DFT results

Task: estimate the DFT-r2SCAN result for ZnHfN2 in R-3m.
Answer: density 9.70 g/cm³, energy above competing phases 171 meV/atom and cohesive energy 5.36 eV/atom

Q: What does r2SCAN+U give for Mn2Ta2O9 in C2/m?
A: The energy of formation is -2.52 eV/atom.